Calculated properties

SrAuSnF₇ (No. 67) by r2SCAN meta-GGA → volume 17.2 Å³/atom
BaMn2SbP (I4mm) by r2SCAN meta-GGA → largest altermagnetic splitting 0.38 eV, mean altermagnetic splitting 0.116 eV, lead of the best altermagnetic order over the best other 16.3 meV per magnetic atom
Ti₂RuO₆ (No. 113) by r2SCAN meta-GGA → magnetic moment 0.00 μB/atom
Ra2Mn3CuAs3Te (P4/nmm) by r2SCAN meta-GGA → formation energy -0.90 eV/atom
Cs₃TlI₄ (No. 166), (112̄0)-oriented surface by r2SCAN+rVV10 → surface energy 0.20 J/m2
Hf3TaFe8 (P3m1), (11-20) surface by r2SCAN meta-GGA → surface energy 2.73 J/m2
La₂SnO₄ (No. 19) by r2SCAN+rVV10 → density 6.16 g/cm³, energy above competing phases 115 meV/atom, cohesive energy 6.35 eV/atom
Co2ClF3 (C2/m) by r2SCAN+U+rVV10 → calculated band gap 3.27 eV